{"formula": "intermetallic Ti3Rh2Cu2Al", "sg": "Pmm2", "case": "(001) biaxial strain, ε = +2.4%", "xc": "PBEsol", "reflectance at 589 nm [%]": 53.03, "refractive index at 589 nm": 3.168, "extinction coefficient at 589 nm": 3.100, "refractive index at 193 nm": 1.243, "extinction coefficient at 193 nm": 2.124}
{"formula": "intermetallic IrRh6In", "sg": "P4/mmm", "xc": "r²SCAN", "reflectance at 589 nm [%]": 77.16, "refractive index at 589 nm": 2.501, "refractive index at 193 nm": 0.952, "extinction coefficient at 193 nm": 1.930}